First-principles data

decomposition of surface-bound BF<sub>2</sub> to surface-bound BF and fluorine adatom on Mo(110)
functional: rev-vdW-DF2
remark: not checked against measurements
reaction energy relative to isolated adsorbed species, without coadsorbate interactions: -0.52 eV

bare Ru(0001), reaction [C4H9S]* + CoCp(CO)2 → [C4H9S]Co(C5H5)(CO)* + CO (CoCp(CO)2 = dicarbonyl(cyclopentadienyl)cobalt) at a full inhibitor layer of butanethiol (bound by BuSH → C4H9S* + ½ H2; 5.7 per nm²), less one molecule per cell,, 1.57 nm² cell
functional: rev-vdW-DF2//r2SCAN+rVV10
remark: not checked against measurements; a spectator ligand has slipped on or left its metal; other bonds change too
ΔE<sub>rxn</sub> (separated reactants → separated products): 1.15 eV

OH-terminated amorphous SiO<sub>2</sub> (4.1 OH nm⁻²), reaction [C2H3O2]* + Ru(tmm)(CO)3 → [C2H3O2]Ru(tmm)(CO)2* + CO (Ru(tmm)(CO)3 = tricarbonyl(trimethylenemethane)ruthenium) at a full inhibitor layer of acetic acid (bound by AcOH + OH* → C2H3O2* + H2O; 3.4 per nm²), slab cell with a surface area of 1.45 nm²
functional: optB88-vdW//r2SCAN+rVV10
remark: not checked against measurements; one patch of a glass that a learned potential made; the slab has a lower form
reaction energy to the adsorbed products, relative to the separated reactants: 0.51 eV
ΔE<sub>rxn</sub> (separated reactants → separated products): 0.74 eV

decomposition of surface-bound Al(CH<sub>3</sub>)F to surface-bound Al(CH<sub>3</sub>) and fluorine adatom on W(110)
functional: RPBE//rev-vdW-DF2
remark: this method puts whole depositions too far uphill
reaction energy relative to isolated adsorbed species, without coadsorbate interactions: 0.24 eV

Langmuir–Hinshelwood reaction between C<sub>6</sub>H<sub>6</sub>* and O* giving cyclo[CCHCHCHCHCH]* and OH* on Rh(111)
functional: r2SCAN+rVV10//rev-vdW-DF2
remark: not checked against measurements; the slab's lower magnetic state isn't used
reaction energy relative to isolated adsorbed species, without coadsorbate interactions: 0.85 eV

decomposition of surface-bound SiCl<sub>3</sub> to surface-bound SiCl<sub>2</sub> and chlorine adatom on Cu(111)
functional: RPBE//rev-vdW-DF2
remark: not checked against measurements
reaction energy relative to isolated adsorbed species, without coadsorbate interactions: 0.06 eV

IrO(CH<sub>2</sub>CHCHCH<sub>2</sub>)* fragmentation step giving IrO* + CH<sub>2</sub>CHCHCH<sub>2</sub>* on an Ir(211) slab
functional: RPBE//rev-vdW-DF2
remark: this method puts whole depositions too far uphill
reaction energy relative to isolated adsorbed species, without coadsorbate interactions: -1.03 eV

clean (001)-oriented slab of monoclinic HfO<sub>2</sub>, etch step HCl(g) → Cl (on 2 Hf) + H (on 1 O) (HCl splitting its H-Cl bond, starting over Hf and O), A = 1.06 nm² per surface cell
functional: RPBE//r2SCAN+rVV10
remark: not checked against measurements; the surface is metastable, as it has a lower form
E(product) − E(separated reactants): -1.38 eV